Simulation summary

* α-cristobalite SiO₂(101) with a single-silanol density of 4.9 nm⁻², reaction O-SiH3* + MeNH2 → O-SiH2(NHMe)* + H2 (co-reactant's ligand exchange; following O-H* + SiH3(NiPr2) → O-SiH3* + HNiPr2; the grafted Si is bonded to one O of the surface), in-plane supercell area of 1.63 nm²: transition-state theory on HSE06-D3(BJ)//r²SCAN+rVV10 with a ωB97M-V cluster correction (remark: r2SCAN+rVV10 missed its lab check on barriers; a higher saddle may lie on the way) log10 k for the surface reaction of the adsorbed reactant (k in s⁻¹, 300 °C) -2.2, log10 k for the surface reaction of the adsorbed reactant (k in s⁻¹, 400 °C) -0.4